{"formula": "slab of GaN(0001) passivated with OH on ¾ of its uppermost Ga atoms and H2O on the remaining ¼, at an added HCl coverage of 3.8 per nm²", "case": "surface area of 1.05 nm² per cell", "xc": "HSE06//r²SCAN+rVV10", "remark": "a rebuilt layer, which a real surface needn't reach; the polar slab has an unscreened field; the starting surface has a lower form", "highest occupied state of the slab's upper half relative to the vacuum level [eV]": -7.53, "vacuum-referenced CBM projected on the upper half of the slab [eV]": -3.17}
{"formula": "C(110):H diamond", "case": "reaction NH2(g) + H* → NH3(g) (abstraction by a radical) at a surface C atom, A = 1.07 nm² per surface cell", "xc": "transition-state theory on RPBE//r²SCAN+rVV10", "remark": "r2SCAN+rVV10 missed its lab check on barriers", "decadic logarithm of the rate per available site in 1/s, from the gas phase over the barrier, at 1 Torr and 700 °C": 2.7, "decadic logarithm of the rate per available site in 1/s, from the gas phase over the barrier, at 1 Torr and 900 °C": 3.0, "decadic logarithm of the rate per available site in 1/s, from the gas phase over the barrier, at 1 Torr and 1100 °C": 3.2}
{"formula": "wurtzite AlN", "sg": "No. 186", "case": "(Ca_Al + H_i) complex, most stable configuration of each charge state", "xc": "DFT-HSE06", "remark": "not checked against measurements", "formation energy relative to the unstrained crystal at -1.5% hydrostatic volume strain, defect charge 0 [meV]": 275, "formation energy relative to the unstrained crystal at +1.5% hydrostatic volume strain, defect charge 0 [meV]": -270, "ΔE_form (-2% biaxial strain, (001) plane, q = 0) [meV]": 602, "ΔE_form (+2% biaxial strain, (001) plane, q = 0) [meV]": -624, "strain-induced shift in formation energy for the lowest-energy defect orientation, uniaxial stress along [100], -1% strain, q = 0 [meV]": 107, "strain-induced shift in formation energy for the lowest-energy defect orientation, uniaxial stress along [100], +1% strain, q = 0 [meV]": -112}
{"formula": "O vacancy holding one H in amorphous In-W oxide (In:W = 5:1)", "case": "q = -1, H–In = 1.93 and 2.02 Å, nearest O at 2.53 Å from H", "xc": "DFT-r2SCAN", "remark": "a learned potential made the glass; this method's wavenumbers just missed their lab check", "highest harmonic vibrational frequency of H [cm^-1]": 1152, "Bader charge of H [e]": -0.46}
{"formula": "O2* splitting into 2 O* on Ru(0001) precovered with 1.3 hfac per nm²", "case": "1.59 nm² cell, hfac: hexafluoroacetylacetonate", "xc": "r²SCAN+rVV10//rev-vdW-DF2", "remark": "the same calculation in rev-vdW-DF2 missed its lab check on clean surfaces' barriers; no saddle was found on the path", "proposed-path peak energy vs. separately adsorbed products [eV]": 4.34}
{"formula": "In-Ga-Zn oxide (amorphous, 5:1:3 metal atomic ratio)", "case": "O atom (of a hydroxyl; neighbours In at 2.18 Å (which has 5 O), In at 2.20 Å (6 O), Zn at 2.38 Å (5 O); H at 0.998 Å; 1.0 Å from the defect) at interstitial H (charge +1; as a hydroxyl; nearest metals Zn at 2.4 Å, Ga at 2.4 Å, In at 2.4 Å, In at 2.5 Å and Zn at 2.6 Å)", "xc": "r²SCAN with a full core hole", "remark": "such values missed their lab check; a learned potential made the glass", "change in oxygen K-edge X-ray absorption onset energy from that of the same atom without the defect [eV]": 1.91, "O K-edge XAS centroid shift vs. the same atom in the defect-free structure [eV]": 0.90}
{"formula": "exchange reaction BCl(CH3)2(g) + Al(CH3)3(g) → B(CH3)3(g) + Al(CH3)2Cl(g)", "xc": "ωB97M-V//ωB97X-D3(BJ)", "remark": "not checked against measurements", "ΔH_rxn at 298 K [kJ/mol]": -76.6, "molar Gibbs energy change on reaction at 100 °C and a pressure of 1 bar [kJ/mol]": -74.4, "molar Gibbs energy change on reaction at 200 °C and a pressure of 1 bar [kJ/mol]": -73.7, "molar Gibbs energy change on reaction at 300 °C and a pressure of 1 bar [kJ/mol]": -72.9, "molar Gibbs energy change on reaction at 400 °C and a pressure of 1 bar [kJ/mol]": -72.0}
{"formula": "Ga7AlAs8", "sg": "F-43m", "case": "O on As's site, an ordered alloy, on the 16e site with 1 Al + 3 Ga neighbours at a mean 2.45 Å", "xc": "G₀W₀@r²SCAN + r²SCAN relaxation energies", "remark": "spin-orbit coupling matters here, and is left out; not converged with the cell's size; not checked against measurements", "E(+/−) - E_VBM [eV]": 1.00}
{"formula": "bare Si(111), with adatoms and rest atoms (2×2)", "case": "surface Si atom (bonded to 3 Si, and to Cl of the adsorbate; 1.2 Å below the adsorbate-free surface's top heavy atom) beside reacted MoO2Cl2 (split into ClMoO2 (on Si) and Cl (on Si)), coverage 0.65 per nm²", "xc": "HSE06 ΔSCF on r²SCAN+rVV10 geometries", "remark": "its lab check passed, but had no case like this; the real surface's full reconstruction is left out; other products may be lower; less sure, as electrons probably drifted into a level that the hole pulls down", "binding energy E_b of the silicon 2p3/2 level with respect to the vacuum level of the surface without adsorbates (calibrated to one measured line) [eV]": 104.92, "Si 2p3/2 chemical shift referenced to the substrate's own Si 2p3/2 line [eV]": 0.81}
{"formula": "FE Hf0.5Zr0.5O2(111) (Pca2_1) between (111)-oriented iridium plates with no voltage across them", "case": "6 cation planes thick, ordered alloy, fcc Ir strained to fit the film, abrupt single-domain model, polarization counted from cubic fluorite, with 1 O removed for each outermost cation at its top interface, at the bottom electrode", "xc": "r²SCAN+rVV10", "remark": "this method missed its lab check; includes any change in the interface's bonding", "ΔΦ_B for electrons (P away from electrode − P toward electrode) [eV]": -0.20, "effective interfacial screening length [Å]": -0.029}
{"formula": "alpha-Al2O3", "case": "(C_Al + Cl_O) complex, charge +1, C1 symmetry, local vibrational mode: the 3rd highest of 3", "xc": "DFT-r2SCAN", "remark": "its lab check passed, but had no case like this; may lie within the host's longitudinal optical band", "¹²C→¹³C isotope shift of the harmonic frequency for the defect's C atom [cm^-1]": -10.5}
{"formula": "MFM capacitor at 0 V (ferroelectric: tetragonal P4mm PbTiO3 (001), both electrodes: Fe (001))", "case": "17-cation-layer film, TiO2 termination, bcc-Fe strained to the film lattice, abrupt monodomain model", "xc": "LDA on r²SCAN+rVV10 geometries", "remark": "the same calculation in r2SCAN+rVV10 missed its lab check; carriers spilled into the film in r2SCAN+rVV10, so barriers and fields reflect a pinned band edge, not the interface; electrons in the film probably pin an interface's barrier; includes any change in the interface's bonding", "ΔΦ_B for electrons (P away from electrode − P toward electrode) [eV]": 0.50}
{"formula": "In-Ga-Zn oxide (amorphous, 1:3:6 metal atomic ratio)", "case": "Zn atom (neighbours O at 1.93, 1.99 and 2.00 Å; H at 1.65 Å; nearest metal Zn at 2.84 Å; 1.65 Å from the defect) at an O vacancy holding one H (charge -1; as H on metal; the missing O was bonded to 1 In, 1 Ga and 2 Zn; nearest metals Zn at 1.9 Å, Zn at 2.0 Å, Ga at 2.0 Å, In at 2.2 Å and Zn at 2.8 Å)", "xc": "r²SCAN ΔSCF", "remark": "not checked against measurements; a learned potential made the glass; it may ionize in a larger cell; metals trap two of the electrons, and in HSE06 such forms are almost never as stable as charge +1; without the cell's charged background, about 0.2 eV higher per unit of positive charge", "Zn 2p core-level shift (CLS) from the mean Zn binding energy in the pristine film [eV]": 0.24}
{"formula": "the gas-phase ligand exchange SiH2(CH3)(N(CH3)2) + Al(CH3)3 → SiH(CH3)2(N(CH3)2) + AlH(CH3)2", "xc": "transition-state theory with Eckart tunneling on ωB97M-V//ωB97X-D3(BJ)", "remark": "not checked against measurements", "log10 of the high-pressure-limit rate constant (cm³ molecule⁻¹ s⁻¹) at 100 °C": -23.7, "log10 of the high-pressure-limit rate constant (cm³ molecule⁻¹ s⁻¹) at 200 °C": -22.0, "log10 of the high-pressure-limit rate constant (cm³ molecule⁻¹ s⁻¹) at 300 °C": -20.8, "log10 of the high-pressure-limit rate constant (cm³ molecule⁻¹ s⁻¹) at 400 °C": -20.0}
{"formula": "β-Si3N4(0001) with 6.0 × 10¹⁴ NH2/cm² and 6.0 × 10¹⁴ NH/cm²", "case": "etch step (*N)2(*NH)SiCl + HF(g) → (*N)2SiClF···*NH2 (HF adding across the Si-N back bond (to *NH)), simulation cell of 1.50 nm²", "xc": "HSE06-D3(BJ)//r²SCAN+rVV10 with a CCSD(T) cluster correction", "remark": "r2SCAN+rVV10 missed its lab check on barriers; a higher saddle may lie on the way", "activation energy from the adsorbed state [eV]": 1.83}
{"formula": "In-Ga-Zn oxide (amorphous, 2:3:1 metal atomic ratio)", "case": "O atom (bonded to 1 In, 1 Ga and 1 Zn; 1.54 Å from the defect) at interstitial H (charge -1; as a hydroxyl; nearest metals Zn at 2.3 Å, Zn at 2.4 Å, In at 2.6 Å, Ga at 2.6 Å and Ga at 2.7 Å)", "xc": "DFT-r2SCAN", "remark": "such values missed their lab check; a learned potential made the glass; metals trap two of the electrons, and in HSE06 such forms are almost never as stable as charge +1; includes a lasting rearrangement of the glass", "¹⁷O NMR quadrupolar coupling parameter C_Q [MHz]": -3.69, "quadrupole asymmetry parameter η": 0.82}
{"formula": "amorphous InGaZnO4 of low density (4.75 g/cm³)", "case": "In atom (bonded to 5 O; 3.46 Å from the defect) at an O vacancy holding two H (charge 0; as two H on metals; the missing O was bonded to 1 In and 3 Zn; nearest metals Zn at 1.8 Å, In at 1.9 Å, Zn at 2.0 Å, Zn at 3.2 Å and Zn at 3.2 Å)", "xc": "HSE06 on r²SCAN geometries", "remark": "such values missed their lab check, which had only other elements; a learned potential made the glass; includes a lasting rearrangement of the glass", "C_Q(¹¹⁵In) [MHz]": 254}
{"formula": "model 2 of the SiO2/Si(001) interface", "case": "O atom (bonded to 2 Si at 1.61 Å with an angle of 128°; 2.3 Å from the defect's centre; 0.1 Å into the amorphous SiO2 from the interface) at a regular Si-Si bond with added Cl (charge 0; spin moment 1 μB; 1.0 Å into the Si from the interface) in a stack", "xc": "PBEsol ΔSCF on HSE06 geometries", "remark": "atoms' shifts narrowly missed their lab check; one small model of the interface; the named bond stays whole, and another breaks", "O 1s core-level shift in the initial-state approximation, with respect to the same atom in the absence of the defect [eV]": 0.10, "final-state contribution to the O 1s core-level shift relative to the same atom without the defect [eV]": 0.06}
{"formula": "first intermediate in the aqueous cleavage of the Si-O bond of SiF3-OSi(OH)3 (a cluster model of SiO2) by acetic acid", "case": "3 further explicit waters, etchant at 1 mol/L, associative path; at this point: adduct", "xc": "ωB97M-V/SMD//B3LYP-D4", "bond order (Wiberg) of the Si–O linkage to the departing fragment": 0.72, "IAO atomic charge at the Si centre [e]": 2.04, "IAO charge q(O) of the leaving atom [e]": -1.03}
{"formula": "amorphous Ga-Zn oxide (Ga:Zn = 1:1)", "case": "O atom (bonded to 1 Ga and 3 Zn; 3.88 Å from the defect) at interstitial H (charge -1; as a hydroxyl; nearest metals Zn at 2.6 Å, Ga at 2.6 Å, Zn at 2.7 Å, Zn at 2.8 Å and Ga at 2.9 Å)", "xc": "DFT-r2SCAN", "remark": "not checked against measurements; a learned potential made the glass; metals trap two of the electrons; without the cell's charged background, about 0.2 eV higher per unit of positive charge; with the core hole its sign may differ", "initial-state oxygen 1s core-electron binding energy minus its mean value in the film without defects [eV]": -0.09, "initial-state ΔBE(O 1s) vs. the same atom without the defect [eV]": -0.11}
{"formula": "α-cristobalite SiO2(101) surface with 4.9 single silanol groups per nm²", "case": "those unreacted O-H bonds that were held in place (6 per cell) around the step O-Hf(NEtMe)(OH)2* + H2O → O-Hf(OH)3* + HNEtMe (earlier: Hf(NEtMe)4 binds at O-H and loses NEtMe as HNEtMe, then H2O replaces the grafted group's NEtMe with OH, releasing HNEtMe (twice)), in-plane cell area of 1.6 nm²", "xc": "finite-field PBEsol", "remark": "not checked against measurements; each bond is taken as a local mode", "sum of the infrared intensities of their stretching vibrations before the step, for light polarized along the surface normal [km/mol]": 606}
{"formula": "RuTi", "sg": "Pm-3m", "case": "Ca on Ti's site, rich limits set by the pure elements or spontaneous vacancies, ignoring other compounds", "xc": "DFT-r2SCAN", "remark": "not checked against measurements; may not be converged with the cell's size", "solution energy of Ca under Ru-rich conditions, relative to bulk Ca [eV]": 1.30, "solution energy of Ca under Ti-rich conditions, relative to bulk Ca [eV]": 3.00}
{"formula": "Ge(OH)2F-GeH3 + CH3COOOH reaction (aqueous Ge-Ge oxidation, cluster model of Ge)", "case": "stepwise oxidation mechanism, 3 additional explicit waters, etchant concentration 1 mol/L", "xc": "ωB97M-V/C-PCM//B3LYP-D4", "remark": "this method missed its lab check", "ΔG of the reactant complex vs. separated reactants (25 °C) [kJ/mol]": 24.8, "ΔG_TS1 vs. isolated reactants (Ge–O bond making plus 2 H transfers, T = 25 °C) [kJ/mol]": 63.3, "free-energy difference at 25 °C (first intermediate, an adduct, minus separated reactants) [kJ/mol]": 27.5, "Gibbs free energy of TS2 (Ge–O bond formation) relative to the separated reactants at 25 °C [kJ/mol]": 51.6, "free energy of intermediate 2 (an adduct) with respect to the isolated reactants at 25 °C [kJ/mol]": 40.4, "G(product complex) − G(separated reactants) at 25 °C [kJ/mol]": -346.2}
{"formula": "non-crystalline LaAlO3", "case": "one N2 molecule, at one cell's bottleneck, in a ring of 2 Al, 2 La and 4 O atoms, centred 1.66 Å from the nearest atom of the undisturbed glass, closest contact N to O 2.46 Å", "xc": "r²SCAN+rVV10", "remark": "not checked against measurements; a learned potential made the glass; bonds of the glass change; a lower path may be missing", "E_a for permeation (highest transition state on the easiest route through the glass vs. the free gas) [eV]": 3.27, "diffusion barrier (highest point on the lowest-barrier path through the glass, relative to the lowest-energy site) [eV]": 2.24, "change in the permeation barrier due to zero-point motion [eV]": 0.06}
{"formula": "ZnO:Ti (P63mc, [Ti] = 2.6×10²¹ cm⁻³, 6.25% of Zn sites)", "case": "periodic array of neutral dopants, undoped r2SCAN lattice, site symmetry m, no SOC", "xc": "TASK on r²SCAN geometries", "remark": "not checked against measurements; another form is close in energy, and other methods may prefer it", "energy shift on doping of the lowest component of the split valence band maximum in the majority-spin channel [eV]": -0.609, "spectral weight of the lowest level of the split valence band edge (majority spin) [%]": 8, "majority-spin VB edge shift (doped − undoped), second-lowest split level [eV]": -0.016, "host VBM character of the second-lowest VBM-derived majority-spin level [%]": 73}
{"formula": "H transfer to the surface (CH2C* → CHC* + H*) on the Al-terminated Al3Ti(110) slab with a preadsorbed C layer of 10.7 atoms nm⁻²", "case": "in-plane cell area 1.4 nm²", "xc": "harmonic transition-state theory on rev-vdW-DF2", "remark": "this method missed its lab check on clean surfaces' barriers; the surface itself rearranges; the layer rearranges into a higher form than its reference, and a lower one may exist; the layer rearranges into a lower form than its reference; the layer has a lower arrangement that the search missed; counts from the reactant's rearranged layer; may include a further rebuilding of the surface", "log10 of the reverse reaction rate per site in s⁻¹ at unit coverages and 300 °C": 5.6}
{"formula": "bare InP(110)", "case": "etch step *InCl + Cl2(g) → *InCl-Cl + Cl (on 1 P), where Cl is shared with In (Cl2 splitting its Cl-Cl bond; once the site has reacted with 1 Cl2), 1.47 nm² cell", "xc": "ωB97M-V//r²SCAN+rVV10", "remark": "not checked against measurements", "adsorption energy before reaction (negative if bound) [eV]": -0.36, "reaction energy from the separated reactants to the product [eV]": -2.41}
{"formula": "lone Mg adatom at a square-microfaceted A step on Ti(0001)", "xc": "transition-state theory on r²SCAN+rVV10 with PBEsol's prefactor", "remark": "this method missed its lab check on barriers", "jump rate per path over the step edge to the lower terrace at 25 °C [s⁻¹]": 0.00051, "jump rate per path over the step edge to the lower terrace at 100 °C [s⁻¹]": 0.78, "jump rate per path over the step edge to the lower terrace at 250 °C [s⁻¹]": 3300, "jump rate per path over the step edge to the lower terrace at 400 °C [s⁻¹]": 340000}
{"formula": "RuAl", "sg": "Pm-3m", "case": "randomly placed Mg atoms on Ru sites, 6.1 per 100 lattice sites, or 12% of the Ru sites", "xc": "DFT-PBEsol", "typical nearest-neighbor distance d(Mg–Mg) [Å]": 3.83, "typical nearest-neighbor distance from Mg to Ru [Å]": 2.84, "typical nearest-neighbor distance from Mg to Al [Å]": 2.68, "typical nearest-neighbor distance d(Ru–Ru) [Å]": 2.97, "typical nearest-neighbor distance from Ru to Al [Å]": 2.51, "typical nearest-neighbor distance d(Al–Al) [Å]": 2.84}
{"formula": "Ni substituting for Ru at the coincidence interface of RuAl(110) with N-terminated TiN(111)", "case": "solute coverage 1 atom per 1.64 nm², 13:21 coincidence cell, 11.3° rotation, TiN strained 1.7% and -1.2%", "xc": "DFT-r2SCAN", "remark": "not checked against measurements; an idealized interface, with no sites tried inside the TiN", "E_seg,min (from a substitutional site in bulk RuAl, negative if bound) [eV]": -0.40}
{"formula": "SiHCl3* → SiHCl2* + Cl* step on Si-terminated t-MoSi2(112) at a CO precoverage of 8.1 nm⁻²", "case": "in-plane cell area 1.24 nm²", "xc": "r²SCAN+rVV10//rev-vdW-DF2", "remark": "the same calculation in rev-vdW-DF2 missed its lab check on clean surfaces' barriers; the surface itself rearranges; the layer rearranges into a lower form than its reference; an adsorbed state may be short-lived; the layer has a lower arrangement that the search missed; the barrier may be too high, as the path starts above the reactants' lowest state; counts from the reactant's rearranged layer; the top may be too high, as its layer is in a higher form than the reactant's; may include a further rebuilding of the surface; a lower path, on which other bonds change too, may exist", "reaction barrier measured from the adsorbed reactant [eV]": 2.02}
{"formula": "cubic La2O3", "sg": "Ia-3", "case": "As on La's site, on the 8a site with 6 O neighbours at a mean 2.45 Å, with the pure elements as reservoirs", "xc": "r²SCAN with HSE06 band edges", "remark": "not checked against measurements", "formation energy with the Fermi level at midgap [eV]": 6.69, "ground-state defect charge for E_F − E_V = E_g/2 [e]": 0.00}